Computed values

## SrHgZn [#194]
DFT-r2SCAN results
states at Fermi level: 0.65 per eV per atom

## TeO2 [P212121]
r²SCAN+D4 results
density: 5.75 g/cm³
energy above competing phases: -60 meV/atom
lab value: TeO2 (tetragonal 422, P41212): density = 5990 kg/m³

## TiMnB [#62]
DFT-r2SCAN results
volume: 10.9 Å³ per atom

## LiLa [P-6m2]
DFT-PBE results
formation energy: 0.15 eV per atom